DFT results

r²SCAN+rVV10 run on Sn4Se4Br (I4/m) finished: polarization contrast in reflectance at 633 nm = 15 points
r2SCAN run on Heusler Co2FeGa finished: polarization contrast in reflectance at 633 nm = 0 points, mean interband contribution to Im ε between 800 and 2500 nm = 4.6, spectrally averaged (700–1350 nm) volume-normalised absorption of a small nanosphere in water = 6.1 μm² per μm³, spectrally averaged (400–700 nm) volume-normalised absorption of a small nanosphere in water = 13.1 μm² per μm³
r2SCAN run on InZr4S8 (R-3m) finished: polarization contrast in reflectance at 633 nm = 1 points, mean interband contribution to Im ε between 800 and 2500 nm = 0.7, spectrally averaged (700–1350 nm) volume-normalised absorption of a small nanosphere in water = 1.71 μm² per μm³, spectrally averaged (400–700 nm) volume-normalised absorption of a small nanosphere in water = 9.0 μm² per μm³
PBEsol run on La4GeSbTe2 (P2/m), wavelength: 633, thickness: 10 finished: polarization contrast in reflectance at 633 nm = 4 points, a* minus b* in the CIE L*a*b* colour space = -2.9
r2SCAN run on MgZr2N3 (Immm) finished: polarization contrast in reflectance at 633 nm = 72 points, mean interband contribution to Im ε between 800 and 2500 nm = 0.7, spectrally averaged (700–1350 nm) volume-normalised absorption of a small nanosphere in water = 19.8 μm² per μm³, spectrally averaged (400–700 nm) volume-normalised absorption of a small nanosphere in water = 16.6 μm² per μm³
r2SCAN run on Ga11S16 (P-4m2) finished: polarization contrast in reflectance at 633 nm = 0 points, mean interband contribution to Im ε between 800 and 2500 nm = 0.5, spectrally averaged (700–1350 nm) volume-normalised absorption of a small nanosphere in water = 1.51 μm² per μm³, spectrally averaged (400–700 nm) volume-normalised absorption of a small nanosphere in water = 1.2 μm² per μm³
r2SCAN run on NbMoSe4 (P-6m2) finished: polarization contrast in reflectance at 633 nm = 7 points
r2SCAN run on In3S4 (R-3m) finished: polarization contrast in reflectance at 633 nm = 26 points